First-principles data

We ran LDA on TaMnNi5Rh in Pmmm (-0.8% uniaxial strain along [010]) and found that its net spin moment is 0.5 μB per atom. We ran SOGGA on Co₂Al₂Cu₃ in I4mm, #107 and found that its net spin moment is 0.3 μB per atom.